Calculated properties

rhombohedral NaLiBrCl [R3m] by DFT (r2SCAN) → shear modulus G 3 GPa, E 9 GPa
graftonite iron(II) phosphate by r²SCAN+U → shear modulus G 35 GPa, E 94 GPa
hexagonal SrGaC3 [P6/mmm] by DFT (r2SCAN) → shear modulus G 66 GPa, E 165 GPa
orthorhombic CaNb2O4 [Pbcm] by r²SCAN+rVV10 → shear modulus G 79 GPa, E 204 GPa
rhombohedral CuGeSi3As3 [R3m] by DFT (r2SCAN) → shear modulus G 48 GPa, E 121 GPa
Al5O3N3 [Pmm2] by DFT (r2SCAN) → shear modulus G 71 GPa, E 180 GPa
tetragonal La3Bi2Te3 [P4/nmm] by DFT (PBEsol) → shear modulus G 29 GPa, E 74 GPa
Cu3Au3Nb2Se8 [R3m] by DFT (r2SCAN) → shear modulus G 20 GPa, E 49 GPa
CoSnTa2O8 [C2/c] by r²SCAN+U → shear modulus G 82 GPa, E 216 GPa
cubic platinum digermanide [Fm-3m] by DFT (r2SCAN) → shear modulus G 12 GPa, E 34 GPa
rhombohedral Be2GeO4 [R-3] by DFT (r2SCAN) → shear modulus G 88 GPa, E 225 GPa
Cr4Ti5GeO18 [P-1] by r²SCAN+U → shear modulus G 108 GPa, E 275 GPa
orthorhombic AgTiO(AsO4) [Pna21] by r²SCAN+rVV10 → shear modulus G 39 GPa, E 97 GPa
cubic BeIr2Se4 [Fd-3m] by DFT (r2SCAN) → shear modulus G 52 GPa, E 132 GPa
monoclinic Mg9Fe3Al8Si12O48 [C2] by r²SCAN+U → shear modulus G 95 GPa, E 242 GPa
cubic BiCoSe [P213] by r²SCAN+rVV10 → shear modulus G 73 GPa, E 179 GPa
tetragonal FeAl2N3 [I-4m2] by DFT (r2SCAN) → shear modulus G 106 GPa, E 269 GPa
Ni2TiO4 [Fd-3m] by r²SCAN+U+rVV10 → shear modulus G 74 GPa, E 198 GPa
rhombohedral La9ScAl4S21 [R3] by DFT (r2SCAN) → shear modulus G 29.5 GPa, E 75.9 GPa
cubic pyrochlore calcium pyrotantalate by DFT (r2SCAN) → shear modulus G 108 GPa, E 266 GPa
L10 iron palladium by DFT (r2SCAN) → shear modulus G 73 GPa, E 193 GPa
tetragonal Th2Si [I4/mcm] by DFT (r2SCAN) → shear modulus G 45 GPa, E 113 GPa
trigonal Mg4V2O9 [P-3c1] by DFT (r2SCAN) → shear modulus G 71 GPa, E 188 GPa
orthorhombic TaO(AsO4) [P212121] by DFT (r2SCAN) → shear modulus G 45 GPa, E 108 GPa